First-principles data

1. tetragonal Nb5CrGa2 [P-4m2]: RPBE (remark: doubtful: it includes the strain energy of another functional's geometry) energy of mixing from Cr3Ga and Nb3Ga in the Pm-3n structure 29.41 meV/atom